| Crystal | Symmetry | Method | Bulk modulus [GPa] |
|---|---|---|---|
| Co$_3$Ta$_3$Sb$_4$ | #220 | r2SCAN+rVV10 | 174 |
| Ru$_3$Ca$_2$O$_8$ | #166 | r2SCAN | 133 |